Ca2RhCuSn4 [Amm2] by r²SCAN => calculated band gap including spin-orbit coupling 0.00 eV
Sr2Ag3Au [Cm] by r²SCAN => calculated band gap including spin-orbit coupling 0.00 eV